Calculated properties

Formula; Space group; Functional; Remark; Alloy formation enthalpy from the P4/mmm parent compounds Y₃Au₂Al and Y₃Au₂Ga [meV per atom]
Y6Au4AlGa; I4/mmm; r2SCAN+SOC; doubtful: it includes the strain energy of another functional's geometry; 3.294